[ωB97M-V//ωB97X-D3(BJ)] gaseous Mo(PF3), name: (trifluorophosphine)molybdenum (remark: a ground state's spin is unsure; spin-contaminated): Mo-centred 5s character of the orbital holding the additional electron in the structurally relaxed anion = 80 %, contribution from outside the free atoms' occupied shells to the extra electron's orbital in the optimised anion = 14 %, root-mean-square radius of the excess electron's orbital at the optimized anion geometry = 2.6 Å
[RPBE//r2SCAN+rVV10] hydrogen-terminated silicon (110) with one Si-H bond per top-layer atom, etch step (*Si)(*SiH)2Si(OH) + H2O(g) → (*SiH)2Si(OH)2 + *SiH (H2O breaking the Si-Si back bond), simulation cell of 1.25 nm² (remark: not checked against measurements): E_ads of the reactant (negative if bound) = -0.15 eV, reaction energy from separated reactants to product = -0.15 eV
[rev-vdW-DF2] cyclo[CH(CH2CH3)CH2CH2CH2CH2]* → cyclo[C(CH2CH3)CH2CH2CH2CH2]* + H* on Ru(10-11) (remark: not checked against measurements): ΔEr (each adsorbed species calculated separately) = -0.14 eV
[harmonic transition-state theory on r2SCAN+rVV10//rev-vdW-DF2] the reaction CH3CN* → CH2CN* + H* on Si-terminated CoSi2(111) (remark: the same calculation in rev-vdW-DF2 missed its lab check on barriers): log₁₀ of the forward rate constant kf (s⁻¹) at 200 °C = -2.1, log₁₀ of the forward rate constant kf (s⁻¹) at 300 °C = 0.5, log₁₀ of the forward rate constant kf (s⁻¹) at 400 °C = 2.4, 300 °C reverse rate constant per site at unit coverages, log10(k/s⁻¹) = 3.1, log₁₀ of the surface reaction probability per collision from the gas phase at 300 °C = -4.0